{"compound": "rhombohedral CdInSbTe", "space_group": "R3m, No. 160", "system": "(011̄8) surface", "method": "band alignment in G0W0 (on r²SCAN's bands)", "ionisation energy by G0W0 [eV]": 5.60, "electron affinity by G0W0 at the most stable face [eV]": 4.80}
{"compound": "tetragonal Zn₂GeSe₄", "space_group": "I4̄2m, No. 121", "system": "(101) surface", "method": "band alignment in G0W0 (on r²SCAN's bands)", "ionisation energy by G0W0 [eV]": 7.00, "electron affinity by G0W0 at the most stable face [eV]": 4.12}
{"compound": "orthorhombic GeTe", "space_group": "Pnma, No. 62", "system": "(100) surface", "method": "band alignment in G0W0 (on r²SCAN's bands)", "ionisation energy by G0W0 [eV]": 5.04, "electron affinity by G0W0 [eV]": 4.26, "margin for making hydrogen at pH 7 by G0W0 [eV]": -0.24, "margin for making oxygen at pH 7 by G0W0 [eV]": -0.21, "limiting margin for splitting neutral water by G0W0 at the most stable face [eV]": -0.24, "lab value": "GeTe (R3m): electron affinity = 4.2 eV (2e+20 carriers per cm³, from Al-Al2O3-GeTe junction, tunnelling)"}
{"compound": "wurtz-stannite Ag₂CdSiS₄", "system": "(010) surface, atoms: as cut", "method": "band alignment in G0W0 (on r²SCAN's bands)", "ionisation energy by G0W0 [eV]": 6.02, "electron affinity by G0W0 [eV]": 3.65}